{"formula": "NiGe2", "sg": "Fm-3m", "case": "(110) surface, 10.0 Å film", "xc": "PBEsol", "surface energy [J/m²]": 1.03}
{"formula": "Cu2HgSiS3Se", "sg": "Cm", "xc": "MS0", "remark": "doubtful: it includes the strain energy of another functional's geometry", "energy of formation [eV per atom]": -0.35}
{"formula": "Sr2CeO4", "sg": "Pbam", "case": "(010) surface, 10.3 Å film", "xc": "PBEsol", "ionization potential [eV]": 4.25}
{"formula": "Li2AcBS4(100) surface", "sg": "I-42m", "case": "15.8 Å slab", "xc": "MS0", "computed smallest direct gap [eV]": 2.430}
{"formula": "Al4Hf2ZrC6", "sg": "R3m", "case": "Pb incorporated on the Al sublattice (site 3 of 4), substitution level 1/16", "xc": "r²SCAN", "substitution energy [eV]": 3.80}
{"formula": "In8Te3Se4S", "sg": "P3m1", "case": "Bi substituting for Se (site 3 of 4), 1 in 12", "xc": "LDA", "remark": "doubtful", "net spin moment of the cell [μB]": 0.471, "largest spin moment on one atom [μB]": 0.104}
{"formula": "wurtzite BP(10-10) surface", "case": "8.3 Å slab", "xc": "PET-MAD-S 1.6 (machine-learned potential)", "surface energy [J/m²]": 1.69}
{"formula": "SrMgAg", "sg": "P4/nmm", "case": "(100) surface, 9.1 Å film", "xc": "r²SCAN", "density of states within about 0.2 eV of the Fermi level [states/eV per atom]": 0.535}
{"formula": "In2SbSe", "sg": "P4/mmm", "xc": "MACE-MPA-0 (machine-learned potential)", "energy of formation [eV per atom]": -0.26}
{"formula": "Ir3RuO8", "sg": "R-3", "xc": "MACE-MPA-0 (machine-learned potential)", "transverse speed of sound in a polycrystal [km/s]": 3.284, "elastic Debye temperature [K]": 504.8}
{"formula": "ordered Mg0.2Cd0.8Se", "case": "film, in (010) orientation,, ≈9-Å-thick layer, film plane {110} in the underlying cubic frame, outermost Se exchanged for Te", "xc": "HISS", "ionization potential [eV]": 6.08}
{"formula": "FeCo2Ni2(10-11) surface", "sg": "R-3m", "case": "4.2 Å slab", "xc": "PBEsol", "work function [eV]": 4.77}
{"formula": "Ga6AlSb7", "sg": "Cm", "case": "neutral Ga vacancy (site 6 of 6), 42-atom cell", "xc": "PBEsol", "mean outward shift of the defect site's first shell of neighbours [Å]": -0.357, "largest shift of a host atom [Å]": 0.399}
{"formula": "Cd2SeTe", "sg": "Pmm2", "case": "neutral Cd vacancy (site 1 of 6), 24-atom cell, from the pure elements", "xc": "rVV10", "remark": "doubtful: it includes the strain energy of another functional's geometry", "defect formation energy [eV]": 2.87}
{"formula": "LuRhSn", "sg": "P31m", "case": "Pt substituting for Rh (next to 6 Lu and 3 Sn), 1 in 9", "xc": "r²SCAN", "lattice constant a [Å]": 7.571, "lattice constant c [Å]": 3.638, "mean distance from the doped site to its 9 nearest neighbours [Å]": 2.919, "change in volume per atom [%]": 0.235}
{"formula": "Mn2Pd3Ag4Au2", "sg": "C2/m", "xc": "HSE06", "density of states within about 0.4 eV of the Fermi level [states/eV per atom]": 0.266, "spin polarisation near the Fermi level [%]": -14.02, "largest spin moment on one atom [μB]": 4.510}
{"formula": "ordered Sn0.5Si0.5", "sg": "P2_1", "xc": "PBEsol", "mean distance from Sn to its 4 nearest neighbours [Å]": 2.871}
{"formula": "Mg14InBi", "sg": "P-6m2", "case": "neutral In interstitial, 48-atom cell, from the pure elements", "xc": "r2SCAN+SOC", "remark": "doubtful: it includes the strain energy of another functional's geometry", "defect formation energy [eV]": 1.69}
{"formula": "Ta2Mo2CN", "sg": "P-3m1", "xc": "r2SCAN+SOC", "energy of formation [eV per atom]": -0.43}
{"formula": "Sr2CaMgCl8", "sg": "Immm", "xc": "HSE06", "energy of mixing from SrCaCl4 and SrMgCl4 in the Cmmm structure [meV/atom]": 2.105}
{"formula": "NaAg2Cl3(100) surface", "sg": "I4/mmm", "case": "9.7 Å slab", "xc": "AM05", "computed smallest direct gap [eV]": 1.663}
{"formula": "In3NAsSb(010) surface", "sg": "Cm", "case": "4.1 Å slab", "xc": "r2SCAN+SOC", "ionization potential [eV]": 5.29}
{"formula": "Sr4RhAg(110) surface", "sg": "C2/c", "case": "14.3 Å slab", "xc": "PBEsol", "density of states within about 0.2 eV of the Fermi level [states/eV per atom]": 0.651}
{"formula": "Mg2GeO4", "sg": "Pbam", "xc": "LDA", "computed smallest direct gap [eV]": 3.526, "experiment": "Mg2GeO4 (spinel, Fd-3m): optical gap 5.1 eV (film, spectroscopic ellipsometry)"}
{"formula": "BaCaZn2Ge2", "sg": "P-3m1", "case": "neutral Ca vacancy, 24-atom cell", "xc": "PBEsol", "density of states within about 0.4 eV of the Fermi level [states/eV per atom]": 0.430}
{"formula": "NbRh", "sg": "P4/mmm", "case": "vanadium incorporated on the Nb sublattice, substitution level 1/16", "xc": "HISS", "density of states within about 0.4 eV of the Fermi level [states/eV per atom]": 0.619}
{"formula": "Fe2TlSnO6", "sg": "R3", "xc": "HSE06", "largest spin moment on one atom [μB]": 4.113}
{"formula": "ZnAl", "sg": "P4/nmm", "case": "neutral vacancy on the Zn sublattice, 32-atom cell, Zn-rich growth conditions", "xc": "r²SCAN", "defect formation energy [eV]": 0.55}
{"formula": "SrSnGe", "sg": "P3m1", "case": "Bi substituting for Sn, 1 in 9", "xc": "GAM", "computed gap between filled and empty levels [eV]": 0.000}
{"formula": "Ti2Pd3(100) surface", "sg": "Cmcm", "case": "21.1 Å slab", "xc": "HSE06", "density of states within about 0.2 eV of the Fermi level [states/eV per atom]": 0.657}
{"formula": "Mo3Pd2N", "sg": "P4_132", "xc": "HSE06", "computed band gap [eV]": 0.00}
{"formula": "WTiMo2S8", "sg": "Pmm2", "case": "Sb incorporated on the Mo sublattice (site 2 of 2), substitution level 1/4", "xc": "r2SCAN+D3(BJ)", "lattice constant a [Å]": 3.289, "lattice constant b [Å]": 12.21, "lattice constant c [Å]": 5.610, "mean distance from the doped site to its 6 nearest neighbours [Å]": 2.538, "change in volume per atom [%]": 3.881}